First-principles data

We ran DFT (PBE) on Ba2XeO6 (P-3m1) and found that its E<sub>form</sub> is -0.98 eV/atom.
We ran r2SCAN+U on Cs<sub>2</sub>CeHgI<sub>6</sub> (Fm-3m) and found that its volumetric mass density is 4.52 g/cm3, its energy relative to the most stable decomposition products is 101 meV atom⁻¹ and its N(E<sub>F</sub>) is 0.17 per eV per atom.
When Re<sub>2</sub>TcRh<sub>2</sub> (R3m) is calculated with r2SCAN meta-GGA, the calculated E<sub>gap</sub> is 0.00 eV.
When Hg<sub>2</sub>CdF<sub>4</sub> (P4/nmm) is calculated with r2SCAN meta-GGA, the volumetric mass density is 8.83 g/cm3 and the atomization energy per atom is 2.60 eV/atom.
We ran r2SCAN meta-GGA on BaLaMn<sub>2</sub>O<sub>6</sub> (P4/mmm) and found that its E<sub>form</sub> is -2.81 eV/atom.
We ran r2SCAN meta-GGA on AgFe<sub>2</sub>O<sub>4</sub> (P2/m) and found that its magnetization M is 1.00 μ_B/atom.
We ran r2SCAN meta-GGA on tristrontium silicate (I4/mcm) and found that its r2SCAN electronic dielectric constant is 3.26.
We ran PBE0 on BeAlBO4 (R3) and found that its calculated E<sub>gap</sub> is 8.48 eV.
When FeTaCl<sub>8</sub> (Cmcm) is calculated with r2SCAN+U+rVV10, the volume per atom is 26.8 Å³ per atom.
We ran r2SCAN meta-GGA on PtRh<sub>2</sub>O<sub>4</sub> (Fmmm) and found that its volume per atom is 12.6 Å³ per atom.
We ran r2SCAN meta-GGA on Li5AuO4 (I-4) and found that its calculated E<sub>gap</sub> is 2.71 eV.
When platinum(IV) iodide (P3<sub>1</sub>21) is calculated with r2SCAN+rVV10, the calculated E<sub>gap</sub> is 0.19 eV.
When BiMnO(AsO<sub>4</sub>) (P-1) is calculated with a test of r2SCAN+U's magnetic order (no splitting calculated), the mean altermagnetic spin-splitting energy calculated with the HSE06 hybrid functional is 0.000 eV.
When MnCoP (Pnma) is calculated with r2SCAN meta-GGA, the E<sub>form</sub> is -0.64 eV/atom.
When NaLu<sub>2</sub>TaO<sub>4</sub>F<sub>4</sub> (I-42m) is calculated with r2SCAN meta-GGA, the volumetric mass density is 7.85 g/cm3, the energy relative to the most stable decomposition products is 83 meV atom⁻¹ and the atomization energy per atom is 6.37 eV/atom.
When TaPO<sub>2</sub>N<sub>2</sub> (C2/c) is calculated with r2SCAN+rVV10, the magnetization M is 0.00 μ_B/atom.